With GGA-PBEsol, we obtain for the (001) surface of Co4Ni in C2/m (10.5 Å film) a calculated energy band gap of 0.00 eV.
Calculations on the (110) facet of MnP-type IrSi (film thickness 7.0 Å) with HSE yield a calculated energy band gap of 0.00 eV.
With r²SCAN, we obtain for Pt₃PdNi₂Si₆ in Pmm2, #25 a calculated energy band gap of 0.00 eV.
With HSE, we obtain for a slab cut parallel to the (110) plane of La₃CuO₆ (roughly 10 angstroms thick, using the ordered phase's crystallographic axes) a calculated energy band gap of 2.22 eV.
Calculations on Rb₄ZrTiSb₄ in I222, #23 with mTASK yield a calculated energy band gap of 1.02 eV.
With PBEsol+DMFT, we obtain for the (10-10) facet of Mn₂Ga₂Si in P-3m1, #164 (film thickness 10.4 Å) a calculated energy band gap of 0.00 eV.
With HSE, we obtain for the (010) facet of CsVO₃ in Pbcm, #57 (film thickness 6.1 Å) a calculated energy band gap of 4.66 eV. In the lab, bulk CsVO3 (Pbcm) shows an optical gap of 3.37 eV (powder, indirect, Tauc plot).
With GGA-PBEsol, we obtain for NaCoNi₂O₆ in C2/m, #12 a calculated energy band gap of 0.73 eV.